{"compound": "alpha-GaN", "system": "Rh substitutional on Ga, charge +1, spin 1/2, about C1 symmetry, nucleus: Ga with 4 N at 1.93 to 1.97 Å, 3.19 Å from the atom with the most spin", "method": "HSE06", "remark": "the isotropic part lacks core polarization", "principal ⁶⁹Ga hyperfine value (smallest in size) [MHz]": -21.6, "principal ⁶⁹Ga hyperfine value (middle in size) [MHz]": -23.3, "principal ⁶⁹Ga hyperfine value (largest in size) [MHz]": -25.3}
{"compound": "β-Ga2O3", "space_group": "C2/m", "system": "Li on Ga's site next to a vacancy of O, charge -1, spin 1/2, on the O site with 3 Ga at a mean 1.91 Å and the Ga site with 6 O at a mean 2.00 Å, about C1 symmetry, nucleus: Ga with 3 O at 1.85 to 1.90 Å, with the most spin", "method": "HSE06", "remark": "this charge is never the stable one; the isotropic part lacks core polarization", "principal ⁶⁹Ga hyperfine value (smallest in size) [MHz]": 2936, "principal ⁶⁹Ga hyperfine value (middle in size) [MHz]": 2937, "principal ⁶⁹Ga hyperfine value (largest in size) [MHz]": 3193}